First-principles data

Compound	Symmetry	System	Theory	Remark	Result
C	Fd-3m	W_C defect, charge +1, spin 1/2, about D2d symmetry, nucleus: C with 4 C at 1.50 to 1.56 Å, 2.61 Å from the atom with the most spin, mean of 8 alike	HSE	-	A_iso(¹³C) 32.2 MHz; ¹³C anisotropic hyperfine parameter b (A∥ = a + 2b) 2.43 MHz; spin-up minus spin-down electron count in the atom's Voronoi cell 0.019 electrons; atomic s spin population ρs (PAW sphere) 0.005 electrons; p contribution to the site's PAW-sphere spin magnetisation 0.010 electrons
4H-SiC	-	Mg_Si–O_i, 4H polytype, charge +1, spin 1/2, on the quasi-cubic site of Si, about C1 symmetry, nucleus: C with 3 Si at 1.82 to 1.83 Å and 1 Mg at 2.02 Å, 3.52 Å from the atom with the most spin	r²SCAN on HSE06 geometries	in a test radical the isotropic part was over 25% off the all-electron value	A_iso(¹³C) 16.7 MHz; ¹³C anisotropic hyperfine parameter b (A∥ = a + 2b) 12.7 MHz